Pb$_{In}$ (site 3 of 3) in In$_{6}$AlP$_{7}$ (C2, monoclinic) (1 in 12) was studied in DFT (r2SCAN), where its net spin magnetisation per cell equals 0.926 μB and its largest single-site spin moment (m$_{max}$) equals 0.131 μB.

Within HSE06+D3, a 2D form of Sn$_{5}$S$_{6}$Se$_{4}$ (C2/m, monoclinic) (2 layers) is found to have a cleavage energy E$_{cl}$ of 0.22 J/m².

the VMo (311) surface (Fd$\bar{3}$m, cubic) (11.0 Å film) was studied in DFT (LDA) (remark: doubtful: it includes the strain energy of another functional's geometry), where its specific surface energy equals 3.52 J/m².

V$_{Se}^{0}$ (site 2 of 2) in Cd$_{3}$SeTe$_{2}$ (Cm, monoclinic) (36-atom cell, from the pure elements) was studied in r²SCAN+rVV10, where its formation enthalpy equals 3.04 eV.

Within DFT-PBEsol, Ni substituting for Pd (14-fold site) in Pd3B (Pnma) (1 in 24) is found to have a ΔE$_{sub}$ of 0.47 eV.

Lu$_{Ca}$ (site 1 of 2) in NaCa$_{2}$AgBr$_{6}$ (R3, rhombohedral) (1 in 6) was studied in PBEsol+D3(BJ) (remark: doubtful: the moment doesn't fit the electron count, so bands are partly filled on this k-mesh), where its net spin magnetisation per cell equals 0.778 μB and its largest single-site spin moment (m$_{max}$) equals 0.167 μB.

Within DFT (LDA), V$_{W}^{0}$ in Co$_{2}$WSi$_{3}$ (P$\bar{4}$m2, tetragonal) (24-atom cell) is found to have a calculated energy separation between the highest filled and lowest empty states of 0.000 eV.

Within RS-DDH, O$_{i}^{0}$ in MgCd$_{2}$Zn$_{3}$Se$_{6}$ (Cm, monoclinic) (36-atom cell) is found to have a calculated widest gap in the density of states around E$_{F}$ of 2.365 eV and a calculated energy separation between the highest filled and lowest empty states of 2.365 eV.

Within MACE-MPA-0 (machine-learned potential), ScHf$_{3}$C$_{2}$S$_{2}$ (P3m1, trigonal) is found to have a shear modulus (VRH average) of 109.8 GPa, an E$_{Hill}$ of 268.9 GPa, an elastic tensor component C$_{11}$ of 334.2 GPa, an elastic tensor component C$_{12}$ of 100.5 GPa, an elastic tensor component C$_{13}$ of 80.76 GPa and an elastic tensor component C$_{33}$ of 278.4 GPa.

MoSi7C8 (P3m1) was studied in r²SCAN+rVV10, where its DOS within ~0.4 eV of E$_{F}$ equals 0.113 states/eV per atom.

the CaBi$_{2}$O$_{4}$ (010) surface (Fdd2, orthorhombic) (14.9 Å film) was studied in hybrid DFT (HSE06), where its calculated electronic band gap equals 2.88 eV.

V$_{In}^{0}$ (site 1 of 2) in In$_{2}$GaAl$_{4}$P$_{7}$ (Cm, monoclinic) (28-atom cell) was studied in TASK (remark: doubtful: the moment doesn't fit the electron count, so bands are partly filled on this k-mesh), where its net spin magnetisation per cell equals 2.185 μB and its largest single-site spin moment (m$_{max}$) equals 0.345 μB.

Y$_{4}$Sb$_{3}$Bi (I4/mmm, tetragonal) was studied in MACE-MPA-0 (machine-learned potential), where its E$_{f}$ equals -1.10 eV/atom.

Sr$_{4}$MgZnSb$_{2}$As$_{2}$ (Cm, monoclinic) was studied in DFT-PBEsol, where its electron band mass equals 0.13 mₑ.

Within HISS, the (11-20) surface of Mg2SeTe (P3m1) (6.6 Å film) (remark: doubtful: it includes the strain energy of another functional's geometry) is found to have a specific surface energy of 0.40 J/m².

Within DFT (r2SCAN), the Ti$_{4}$Nb$_{3}$ (110) surface (I4/mmm, tetragonal) (9.2 Å film) is found to have a specific surface energy of 2.00 J/m².

Within DFT (r2SCAN), the (100) surface of CaIrNiP2 (I-4m2) (7.9 Å film) is found to have a DOS within ~0.2 eV of E$_{F}$ of 0.408 states/eV per atom.

Within DFT-PBEsol, Ge$_{Si}$ in Sc$_{3}$Zn$_{4}$Si$_{2}$ (P31m, trigonal) (1 in 6) is found to have a ΔE$_{sub}$ of -0.04 eV.

the YScCS (11$\bar{2}$0) surface (R3m, rhombohedral) (7.1 Å film) was studied in DFT-PBEsol, where its EA equals 2.88 eV.

Within hybrid DFT (HSE06), Bi$_{Ca}^{0}$ in CaPd$_{3}$Bi (Imma, orthorhombic) (30-atom cell) is found to have a DOS within ~0.4 eV of E$_{F}$ of 0.312 states/eV per atom.

La$_{3}$Pt$_{2}$In$_{3}$ (P$\bar{6}$2m, hexagonal) was studied in hybrid DFT (HSE06) (remark: doubtful: it includes the strain energy of another functional's geometry), where its E$_{f}$ equals -0.96 eV/atom.

V$_{Hg}^{0}$ in Cd$_{2}$HgZnSe$_{4}$ (Amm2, orthorhombic) (32-atom cell) was studied in HISS, where its calculated energy separation between the highest filled and lowest empty states equals 0.000 eV and its largest single-site spin moment (m$_{max}$) equals 0.308 μB.

N$_{O}$ (4-fold site) in GdO$_{2}$ (C2/m, monoclinic) (1 in 16) was studied in DFT-PBEsol, where its net spin magnetisation per cell equals 55 μB and its largest single-site spin moment (m$_{max}$) equals 6.847 μB.

V$_{N}^{0}$ (next to 2 In and 4 Sc) in ScInN$_{2}$ (Pmmm, orthorhombic) (24-atom cell, from the pure elements) was studied in r²SCAN+rVV10, where its formation enthalpy equals 3.46 eV.